Simulation summary

VSi2 [No. 180], O_i, in equilibrium with O2 at 1 bar, compound phases excluded | r²SCAN+rVV10 on rescaled r²SCAN geometries (remark: not checked against measurements) | log₁₀ solubility of O (O/host atomic ratio) at 100 °C -6.4 | log₁₀ solubility of O (O/host atomic ratio) at 400 °C -5.6 | log₁₀ solubility of O (O/host atomic ratio) at 800 °C -5.1